rev-vdW-DF2 run on reaction Ru(Me-amd)(CO)* → Ru(CO)* + Me-amd* on Ru(10-15), Me-amd: N,N'-dimethylacetamidinate finished: Ru-N distance in the transition state (breaking bond) = 2.63 Å, magnitude of the transition state's imaginary frequency (rigid slab) = 175 cm-1, net Bader charge on the adsorbate in the transition state = -0.68 e, zero-point correction to the forward barrier = -0.05 eV